First-principles data

When a film with its surfaces parallel to the (100) planes of AlMo (ca. 8 Å thick, outermost aluminum exchanged for titanium) is calculated with DFT-PBEsol, the work function is 4.15 eV. When a film with its surfaces parallel to the (110) planes of NbTi (film thickness ~10 Å) is calculated with HSE12s, the work function is 4.91 eV. We ran r2SCAN+SOC on Sn2Pd3Sc2 (11-20) (R3m) (6.8 Å slab) and found that its work function is 4.03 eV. When the (110) surface of Sc5Zn4Al (P4/mmm) (9.3 Å film) is calculated with hybrid DFT (HSE06), the work function is 3.91 eV. When Al4Co5Cr (110) (P4/mmm) (8.0 Å slab) is calculated with DFT (r2SCAN) (remark: doubtful), the work function is 4.75 eV. We ran hybrid DFT (HSE06) on L21 AlCo2Mn (110) (6.0 Å slab) (remark: doubtful) and found that its work function is 4.51 eV. We ran DFT (r2SCAN) on In3Ni (100) (P4_2/mnm) (16.9 Å slab) and found that its work function is 4.26 eV. When ZrAuInTe3 (010) (Cmcm) (22.4 Å slab) is calculated with DFT-PBEsol, the work function is 4.05 eV. We ran SCAN+rVV10 on a film with its surfaces parallel to the (001) planes of SrGe (ca. 10 Å thick, outermost strontium exchanged for barium) and found that its work function is 2.58 eV. We ran rev-vdW-DF2 on the (10-11) surface of Nb2W5 (R-3m) (7.6 Å film) and found that its work function is 4.25 eV. When CuY3 (110) (P4/mmm) (7.3 Å slab) is calculated with DFT (LDA), the work function is 2.45 eV. When NiYLa2 (100) (Pnma) (10.4 Å slab) is calculated with DFT (r2SCAN), the work function is 2.90 eV.